Simulation summary

## CdNa2STe (P3m1), (11-20) slab, t_film = 4.6 Å
DFT-HSE06 results
ionization energy: 4.94 eV

## Sn2BaTe3 (Pmc21), (110) slab, t_film = 8.2 Å
DFT-PBEsol results
ionization energy: 4.38 eV

## AlInSe3, V_Se^× (next to 1 Al) in a sheet, calculated in a cell of 45 atoms
DFT (LDA) results
remark: doubtful
ionization energy: 6.17 eV

## scotlandite (lead sulfite), (010) slab, t_film = 5.3 Å
DFT-PBEsol results
ionization energy: 6.19 eV

## rutile tin dioxide (P42/mnm), (101) slab, t_film = 10.7 Å
HSE12 results
ionization energy: 8.65 eV
experimental value: SnO2 (P42/mnm): ionisation energy = 8.6 eV

## LaAlO3 (LAO) (C2/c), (001) slab, t_film = 11.3 Å
PBEsol+D3 results
ionization energy: 4.92 eV

## NpLi2Na2O5 (Cm), (010) slab, t_film = 4.5 Å
DFT-PBEsol results
ionization energy: 3.12 eV

## CoGeO3 (cobalt metagermanate) (C2/c), (001) slab, t_film = 9.9 Å
DFT-PBEsol results
ionization energy: 5.46 eV